First-principles data

| Formula | Symmetry | Method | Polycrystalline transverse sound velocity [km s⁻¹] | Debye temperature from elastic wave velocities [K] |
|---|---|---|---|---|
| Zn4S2SeTe | Amm2 | PBEsol+D3(BJ) | 2.227 | 268.8 |
| Al3PAsSb | P3m1 | r²SCAN | 3.427 | 392.3 |
| NbCrMo | Imma | SevenNet-0 (machine-learned potential) | 2.043 | 276.4 |
| CaPtMnSi2 | I-4m2 | HSE06 | 2.942 | 374.7 |
| Cs2PuBrCl5 | Cm | PET-OMat-S (machine-learned potential) | 0.951 | 95.77 |
| Lu2Sc4TaO12 | P1 | PBEsol | 3.230 | 474.3 |
| AgAuSn | R-3m | PBEsol | 1.300 | 158.6 |
| CoNi3Mn2 | P3m1 | PBEsol | 3.707 | 564.5 |
| MgLiAgTiSe4 | I-4 | PBEsol | 1.517 | 175.3 |
| Ba2Sr2InGa3Al4 | I4mm | PET-OMat-S (machine-learned potential) | 2.034 | 220.7 |
| Rh2PdAuNi4Ge4 | I4mm | MACE-MPA-0 (machine-learned potential) | 1.804 | 253.4 |
| SrCu4Ag | R3m | MACE-MPA-0 (machine-learned potential) | 1.645 | 211.4 |
| ZrNiCuAl | P-6m2 | PBEsol | 3.205 | 435.7 |
| W4Si3C | Fmm2 | PET-MAD-S 1.6 (machine-learned potential) | 3.102 | 427.8 |
| Ba6ZrTe3Se5 | Fmm2 | PBEsol | 1.956 | 192.7 |
| Cd2ZrO4 | Imma | PBEsol | 2.414 | 335.4 |
| LaSeO3Cl | P21/m | PBEsol | 1.864 | 219.2 |
| CuAuCdSiTe4 | I-4 | PBEsol | 1.727 | 188.7 |
| In3AlGa2P5Bi | Cm | PET-OMAD-S+D3(BJ) (machine-learned potential) | 2.350 | 272.9 |
| InAl4P5 | I-4m2 | PBEsol | 3.796 | 453.9 |
| MgGeSbAsO8 | Cm | MACE-MPA-0 (machine-learned potential) | 3.041 | 433.3 |
| MgScGaS4 | Imma | PBEsol | 3.364 | 413.7 |
| Ga4AlP2BiSb2 | Cm | PET-MAD-S 1.6 (machine-learned potential) | 2.581 | 289.0 |
| InGaAl2P4 | Amm2 | r²SCAN | 3.693 | 438.6 |